YNiGa in Pnma, neutral Ni-on-Y antisite, 24-atom cell, from the pure elements
functional: DFT-HSE06
remark: doubtful: it includes the strain energy of another functional's geometry
E_f: 2.31 eV

RuCo2Al3 in P4/mmm, neutral Al vacancy (8-fold site), 24-atom cell
functional: DFT-r2SCAN
near-Fermi-level density of states (DOS, window half-width ≈ 0.4 eV): 0.643 states/eV per atom

monoclinic Pb3Sn2SeTe4 in Cm
functional: MS2
theoretical largest spacing between adjacent energy levels near the Fermi level: 0.330 eV
theoretical ε(lowest unoccupied) − ε(highest occupied): 0.330 eV

trigonal CoPd in P-3m1
functional: DFT-HSE06
theoretical band gap: 0.00 eV
measured: Pd0.5Co0.5 (alloy): band gap = 0 eV (metallic, no gap)

Y2Ni4ZnGe3 in C222
functional: DFT-r2SCAN
unit cell dimension a: 5.694 Å
cell parameter along the b axis: 5.699 Å
unit-cell parameter c: 9.682 Å

orthorhombic MoPt2SiGe2 in Pmc2_1, (1 1 0) facet, thickness t = 9.9 Å
functional: HISS
E_vac − EF: 4.85 eV

rhombohedral Pt3Ni4 in R3m, (11-20) facet, thickness t = 5.3 Å
functional: DFT-PBEsol
E_vac − EF: 5.05 eV

tetragonal HfPd6Ag in P4/mmm, Cu on the Ag site, 1/4 substitution
functional: DFT-r2SCAN
unit cell dimension a: 3.962 Å
unit-cell parameter c: 7.913 Å
avg. dopant–NN distance (12 neighbors): 2.775 Å
change in cell volume per atom: -0.986 %